DFT results

Q: What does DFT-r2SCAN give for a (150)-oriented surface of orthorhombic Pd4Te (Fdd2, No. 43)?
A: The specific surface energy is 1.09 J m⁻².

Task: estimate the DFT-r2SCAN result for a (001)-oriented surface of monoclinic Er2Zr3Sn4 (P2_1/c, No. 14).
Answer: specific surface energy 1.44 J m⁻²